Simulation summary

LiTi3S6 (P-3m1, #164), Pb incorporated on the Ti sublattice (Pb_Ti) (site 2 of 2), substituted fraction x = 1/9 / PBE+D3(BJ) / energy of substitution 4.96 eV
HfSTe (P3m1, #156), As incorporated on the S sublattice (As_S), substituted fraction x = 1/9 / PBE+D3(BJ) / energy of substitution 1.88 eV
ordered Ge0.25Si0.75O2 (C2, #5), Sb incorporated on the Si sublattice (Sb_Si) (site 1 of 2), substituted fraction x = 1/12 / DFT (PBE) (remark: doubtful: it includes the strain energy of another functional's geometry) / energy of substitution 6.32 eV
CuAl3 (P4/mmm, #123), In incorporated on the Al sublattice (In_Al) (next to 12 Al), substituted fraction x = 1/24 / DFT (LDA) (remark: doubtful: it includes the strain energy of another functional's geometry) / energy of substitution 0.68 eV
ordered Ba0.75Sr0.25S (Pm-3m, #221), Rb incorporated on the Sr sublattice (Rb_Sr), substituted fraction x = 1/4 / rSCAN (remark: doubtful: it includes the strain energy of another functional's geometry) / energy of substitution 3.38 eV
ilmenite-type LiAsO3 (R-3), Sn substituting for As, 1 in 8 / DFT (LDA) (remark: doubtful) / energy of substitution 1.71 eV
MoW2N3 (R32, #155), Cl incorporated on the N sublattice (Cl_N), substituted fraction x = 1/12 / PET-MAD-S 1.6 (machine-learned potential) / energy of substitution 4.12 eV
InAlAs2 (R3m), Pb substituting for In, under -1.2% of biaxial strain in the (0001) plane ({111} on the underlying cubic axes), 1 in 7 / PET-OMAD-S (machine-learned potential) / energy of substitution 1.10 eV
ordered Ga0.2Al0.8As0.6Sb0.4 (Cm, #8), Sn incorporated on the Sb sublattice (Sn_Sb) (site 1 of 2), substituted fraction x = 1/6 / PBEsol+D3(BJ) (remark: doubtful: it includes the strain energy of another functional's geometry) / energy of substitution 1.00 eV
GeSi2 (P-3m1, #164), Co incorporated on the Si sublattice (Co_Si) (next to 1 Ge and 3 Si), -1.2% (0001) biaxial strain ({111} of the parent cubic lattice), 1 out of 36 replaced / DFT (LDA) (remark: doubtful: it includes the strain energy of another functional's geometry) / energy of substitution 0.97 eV
GaAlN2 (Pmn21), As substituting for N (next to 1 Al and 3 Ga), 1 in 16 / DFT (PBE) (remark: doubtful: it includes the strain energy of another functional's geometry) / energy of substitution 3.66 eV
beta-Ti3Au (Pm-3n), Ag substituting for Au, 1 in 8 / DFT (LDA) (remark: doubtful: it includes the strain energy of another functional's geometry) / energy of substitution 1.48 eV
Cs4CdAsP (R3m), Li substituting for Cd, 1 in 4 / PET-OMat-S (machine-learned potential) / energy of substitution 0.63 eV
double perovskite Cs2KAgF6, Rb on the K site, 1 in 4 / DFT (PBEsol) / energy of substitution 0.18 eV
Al4PAs3 (Pmm2), Ge substituting for As (site 2 of 2), 1 in 12 / PET-OMat-S (machine-learned potential) / energy of substitution 1.68 eV
HfZr5N6 (P-1), Pb substituting for Zr (site 2 of 3), 1 in 10 / DFT (PBEsol) / energy of substitution 6.94 eV
TiTaC2 (R-3m, #166), Cl incorporated on the C sublattice (Cl_C), substituted fraction x = 1/14 / PET-OMat-S (machine-learned potential) / energy of substitution 1.96 eV
rutile HfO2, N incorporated on the O sublattice (N_O), substituted fraction x = 1/16 / MACE-MPA-0 (machine-learned potential) / energy of substitution 5.08 eV
rock-salt HfC (Fm-3m, #225), Mn incorporated on the Hf sublattice (Mn_Hf), substituted fraction x = 1/16 / MACE-MPA-0 (machine-learned potential) / energy of substitution 3.88 eV
Mo4SeTe7 (P3m1), Sb substituting for Te (site 3 of 7), 1 in 21 / PET-OMat-S (machine-learned potential) (remark: doubtful: it includes the strain energy of another functional's geometry) / energy of substitution 1.00 eV
Ga2Al4As2PSb3 (Pm, #6), Si incorporated on the Ga sublattice (Si_Ga) (next to 1 As, 1 P and 2 Sb), substituted fraction x = 1/4 / DFT (PBE) (remark: doubtful: it includes the strain energy of another functional's geometry) / energy of substitution 1.20 eV
SrMgSe2 (R-3m), Ag substituting for Sr, under -1.5% of biaxial strain in the (0001) plane ({111} on the underlying cubic axes), 1 in 7 / DFT (PBEsol) / energy of substitution 4.52 eV
KBa2AsBr2 (Amm2, #38), Ca incorporated on the Ba sublattice (Ca_Ba), substituted fraction x = 1/8 / PW91 (remark: doubtful: it includes the strain energy of another functional's geometry) / energy of substitution 0.40 eV
MgIn2Se4 (R-3m, #166), Fe incorporated on the Mg sublattice (Fe_Mg), substituted fraction x = 1/4 / rev-vdW-DF2 / energy of substitution 2.90 eV